Computed values

r2SCAN meta-GGA gives V_{Ti} (q = 0) (next to 4 Co, 4 Ru, 1 Ta and 5 Ti) in CoRu4Ta2Ti3 in P4mm (pure-element reservoirs, 40-atom supercell) a defect formation enthalpy ΔHf of 2.4 eV.
DFT (PBEsol) predicts that V_{Se} (q = 0) (next to 2 Mn) in MnGdCsSe3 in Cmcm (pure-element reservoirs, 36-atom supercell) (remark: not the ground state) has a defect formation enthalpy ΔHf of 3.7 eV.
r2SCAN+rVV10 gives V_{Pt} (q = 0) (site 4 of 5) in Pt14FeMo in P4/mmm (pure-element reservoirs, 32-atom supercell) (remark: doubtful: it includes the strain energy of another functional's geometry) a defect formation enthalpy ΔHf of 1.5 eV.
DFT (PBEsol) gives a neutral Fe vacancy (next to 5 Ni and 7 Pt) in Fe3Pt4PdNi4 in Pm (24-atom cell, from the pure elements) a defect formation enthalpy ΔHf of 1.3 eV.
r2SCAN+rVV10 predicts that Ni_{Si} (q = 0) (9-fold site) in Ni4ZrHf2Si4 in C2/m (pure-element reservoirs, 33-atom supercell) has a defect formation enthalpy ΔHf of 1.8 eV.
r2SCAN meta-GGA predicts that Pd_{i} (q = 0) in Ga2NiPd3La2 in P3m1 (pure-element reservoirs, 32-atom supercell) (remark: doubtful: a label or description may not fit the structure that was computed) has a defect formation enthalpy ΔHf of -0.4 eV.
TM predicts that V_{Te} (q = 0) (site 1 of 5) in Hg4Cd2STe5 in P3m1 (pure-element reservoirs, 36-atom supercell) (remark: doubtful: it includes the strain energy of another functional's geometry) has a defect formation enthalpy ΔHf of 1.2 eV.
r2SCAN+rVV10 gives V_{W} (q = 0) in WFeO4Cl in P4/nmm (pure-element reservoirs, 28-atom supercell) (remark: not the ground state) a defect formation enthalpy ΔHf of 14.8 eV.
revTPSS predicts that Ti_{Ga} (q = 0) in GaTi4SiC2 in P-6m2 (pure-element reservoirs, 32-atom supercell) (remark: doubtful: it includes the strain energy of another functional's geometry) has a defect formation enthalpy ΔHf of 1.6 eV.
r2SCAN+D3(BJ) gives V_{Cd} (q = 0) (site 1 of 2) in Zn4Cd2SeTe5 in P3m1 (pure-element reservoirs, 36-atom supercell) a defect formation enthalpy ΔHf of 2.2 eV.
PET-OMAD-S (machine-learned potential) predicts that Pd_{Sc} (q = 0) in PdSc2Mg2 in I4/mmm (pure-element reservoirs, 25-atom supercell) has a defect formation enthalpy ΔHf of -0.5 eV.
vdW-DF3-opt1 predicts that a neutral Ti-on-Ir antisite in Zr3Ti2Ir3 in P63/mcm (32-atom cell, from the pure elements) (remark: doubtful: it includes the strain energy of another functional's geometry) has a defect formation enthalpy ΔHf of 2.7 eV.